Simulation summary

IrFe (space group Pm3̄m) | DFT-r2SCAN | net moment: 0.00 μB per atom
CrVTiC (space group P4/nmm) | DFT-r2SCAN | net moment: 0.00 μB per atom
Al₄In₃NaSe₈ (space group P1) | r2SCAN+rVV10 (remark: the crystal is unstable) | energy to give off solid Se: 1.56 eV per Se atom
InLaSe₃ (space group Pnma) | r2SCAN+rVV10 | energy of formation: -1.44 eV per atom
Fe₅CuN₄ (space group P4/mmm) | DFT-r2SCAN | volume: 9.9 Å³ per atom
Fe2NiGa4 (space group I4/mmm), (101) surface | DFT-r2SCAN | surface energy: 1.46 J/m²
KSiB₃ (space group R3̄m) | DFT-HSE06 | bulk modulus in HSE06: 103 GPa | shear modulus in HSE06: 89 GPa | Young's modulus in HSE06: 207 GPa
NiCuF₈ (space group P2/c) | DFT-r2SCAN | net moment: 0.00 μB per atom
Al₂₄CrTi₇ (space group P4/mmm) | DFT-r2SCAN (remark: the magnetic order is undecided) | largest atomic moment: 2.58 μB | magnetisation: 0.04 T | size of the spin polarisation at Fermi level: 0.00 %
BaMn2As2 (space group I4/mmm) | DFT-HSE06 | calculated least direct gap: 1.33 eV
Ga₃YGe (space group I4/mmm) | DFT-r2SCAN | energy of formation: -0.35 eV per atom
AgCuFeCrO4 (space group P2/m) | r2SCAN+U (remark: the magnetic order is undecided) | largest atomic moment: 3.98 μB | magnetisation: 0.25 T | lead of parallel spins over the best other order: -20 meV per magnetic atom
Cr₂GeO₅ (space group C2/c) | r2SCAN+U | net moment: 0.00 μB per atom
Co₂YLaC₂ (space group P4̄m2), double counting: fixed, bands: r2scan, kelvin: 600 | r2SCAN+DMFT at 600 K with a fixed double counting, paramagnetic | paramagnet's gap by DMFT: 0.0 eV
BeAs₂O₆ (space group C2) | r2SCAN+rVV10 | shear modulus: 38 GPa | Young's modulus: 92 GPa
Mg₃O₅Se (space group P1̄) | r2SCAN+rVV10 | energy above competing phases: 86 meV/atom | cohesive energy: 4.77 eV/atom
Sn₄Zn₃Cu₄Cr₅V₄Mg₄ (space group C2/m) | DFT-r2SCAN | density: 6.44 g/cm³ | cohesive energy: 3.20 eV/atom | states at Fermi level: 0.315 per eV per atom
Rh₄FeCa₂B₄ (space group Fmmm) | DFT-r2SCAN | net moment: 0.00 μB per atom
TiPd₂O₆ (space group P2/m) | r2SCANh | calculated band gap: 1.04 eV
GaV4S8 (space group F-43m) | DFT-r2SCAN | size of the spin polarisation at Fermi level: 100 % | lead of parallel spins over the best other order: 13 meV per magnetic atom
RbPO3 (space group C2/c) | DFT-r2SCAN | bulk modulus: 37 GPa
LuMgTiH7 (space group P-3) | r2SCAN+rVV10 | density: 5.12 g/cm³ | energy above competing phases: 80 meV/atom | cohesive energy: 3.23 eV/atom | states at Fermi level: 0.07 per eV per atom
BeMoO4 (space group P-1) | r2SCAN+rVV10 | net moment: 0.00 μB per atom
Pd₅VTe₂ (space group I4/mmm), double counting: fixed, bands: r2scan, kelvin: 600 | r2SCAN+DMFT at 600 K with a fixed double counting, paramagnetic | paramagnet's gap by DMFT: 0.0 eV | paramagnet's largest lasting local moment along one axis by DMFT: 1.25 μB | largest instantaneous local moment along one axis by DMFT: 2.20 μB